amorphous Ga0.8Ti0.2O1.16N0.29 on SiGe3 / r2SCAN meta-GGA (remark: a learned potential made the glass; this method failed its lab check) / insulator density 4.739 g/cm³ / insulator's optical permittivity 4.139